[r²SCAN] Al4Pd4Ca3 (I-43m, cubic): unscreened plasma energy of free electrons = 3.68 eV, lowest plasmon = 11.30 eV, plasmonic quality −ε1/ε2 at 633 nm = 0.68, sunlight absorbed by an opaque piece = 36 %, daylight through a 10 nm film = 35 %, mean interband ε2 from 800 to 2500 nm = 33